DFT results

compound; space group; functional; result
Ni₈AgAu; P2/m, monoclinic; DFT (PBEsol); average volume per atom 11.9 Å³/atom
CsCdCO₃H; P6̄m2, hexagonal; r2SCAN meta-GGA; formation energy -1.20 eV per atom